First-principles data

Formula, Symmetry, System, Method, Remark, Result
gas-phase dissociative ionization e⁻ + MgH(NEtMe) → Mg(NEtMe)⁺ (rearranged) + H + 2 e⁻, -, -, CCSD(T)//ωB97X-D3(BJ), not checked against measurements, reaction threshold energy from thermochemistry at 0 K 9.60 eV
CH₃CHCH₂* on Si-terminated t-MoSi₂(112), -, -, rev-vdW-DF2, -, "shortest C-Si distance (adsorbate C, surface Si) 1.92 Å; longest C-H bond length in the adsorbate 1.11 Å; longest C-C bond length in the adsorbate 1.54 Å"
silicon carbide, "P6₃mc, No. 186", "4H, relaxed (pure) shear in the (112̄0)[0001] system", DFT (r2SCAN), -, ε⊥ (normal to the slip plane) at shear strain γ = 1.4% 0.0 %; ε⊥ (normal to the slip plane) at shear strain γ = 3.5% 0.0 %; ε⊥ (normal to the slip plane) at shear strain γ = 7% -0.2 %; ε⊥ (normal to the slip plane) at shear strain γ = 10.5% -0.3 %; ε⊥ (normal to the slip plane) at shear strain γ = 14% -0.6 %; ε⊥ (normal to the slip plane) at shear strain γ = 17.5% -0.9 %
m-zirconia, -, "Hᵢ center, charge 0, spin 1/2, about C1 symmetry, nucleus: Zr with 7 O at 2.05 to 2.29 Å, 3.32 Å from the atom with the most spin", hybrid DFT (HSE06), this charge is never the stable one, ∫(ρ↑ − ρ↓) dV over the atom's Voronoi cell 0.051 electrons; spin-up minus spin-down s occupation in the atom's PAW sphere 0.003 electrons; d-orbital spin population in the atom's PAW sphere 0.034 electrons